First-principles data

1. perovskite CaTiO3 with 4 La for Ca and 4 Al for Ti in 8 formula units, one quasi-random cell, stress-free, space group P1: r2SCAN+rVV10 (remark: not checked against measurements) fractional contribution of oxygen to the valence band edge 0.96, relative contribution of Ti orbitals to the CB edge 0.86, relative contribution of O orbitals to the CB edge 0.10
2. rutile TiO2, (001) film strained 50% of the way to the lattice of RuO2, space group P42/mnm: r2SCAN+rVV10 (remark: not checked against measurements) fractional contribution of oxygen to the valence band edge 0.98, relative contribution of Ti orbitals to the CB edge 0.97
3. perovskite-type SrTiO3/CaHfO3 superlattice with (001) interfaces, repeated bilayer of 1 and 1 cation planes, free of stress, monoclinic space group Pc: r2SCAN+rVV10 (remark: not checked against measurements) fractional contribution of oxygen to the valence band edge 0.94, relative contribution of Ti orbitals to the CB edge 0.87, relative contribution of O orbitals to the CB edge 0.10
4. perovskite SrTiO3 with 3 Ba for Sr in 4 formula units, lowest arrangement found, (001) film at +1% biaxial strain, space group Pmm2: r2SCAN+rVV10 (remark: not checked against measurements; for one orientation of the dopants) fractional contribution of oxygen to the valence band edge 0.99, relative contribution of Ti orbitals to the CB edge 0.92, relative contribution of O orbitals to the CB edge 0.06